First-principles data

At the DFT-PBEsol level, Se_As in tetragonal Sc2AsSb in P4/mmm, tetragonal (1 in 8) shows a D(E) averaged from about 0.4 eV below to about 0.4 eV above EF of 0.204 states/eV per atom.